First-principles data

crystal	symmetry	system	measured	theory	result
tetragonal HgRh₂NiC	P4/mmm, tetragonal	-	-	HSE06	elastic constant C33 310.5 GPa; elastic constant C44 78.14 GPa; ν_VRH 0.329; polycrystalline longitudinal sound velocity 5.285 km s⁻¹; polycrystalline transverse sound velocity 2.669 km s⁻¹; Debye temperature Θ_D from the average sound velocity 380.9 K
t-zirconium dioxide	-	at 10 GPa	ZrO2 (P42/nmc) at ambient pressure: Poisson's ratio = 0.31 (298 K, partially stabilised with 3 mol% Y2O3); ZrO2 (phase not stated) at ambient pressure: longitudinal speed of sound = 7020 m/s (ceramic, sample density 5.70 g/cm3), transverse speed of sound = 3660 m/s (ceramic, sample density 5.70 g/cm3)	PBEsol	elastic constant C33 408.9 GPa; elastic constant C44 59.10 GPa; ν_VRH 0.314; polycrystalline longitudinal sound velocity 7.664 km s⁻¹; polycrystalline transverse sound velocity 3.989 km s⁻¹; Debye temperature Θ_D from the average sound velocity 605.2 K
Ca2AuSn	P4/mmm	-	-	PBEsol	elastic constant C33 79.20 GPa; elastic constant C44 34.62 GPa; directionally averaged bare plasma frequency 5.670 eV; ħω_p,ab 6.418 eV; c-axis Drude plasma frequency 3.752 eV; product of resistivity and electron mean free path, averaged over directions 13.87 10⁻¹⁶ Ω m²
tetragonal TaV₂N₃	P4/mmm, tetragonal	-	-	r2SCAN	elastic constant C33 504.5 GPa; elastic constant C44 67.04 GPa; ν_VRH 0.349; polycrystalline longitudinal sound velocity 7.120 km s⁻¹; polycrystalline transverse sound velocity 3.428 km s⁻¹; Debye temperature Θ_D from the average sound velocity 516.3 K